First-principles data

| Compound | Space group | Method | Volume per atom [Å3/atom] |
|---|---|---|---|
| CuMnVI₆ | P1̄ | r2SCAN+U+rVV10 | 34.0 |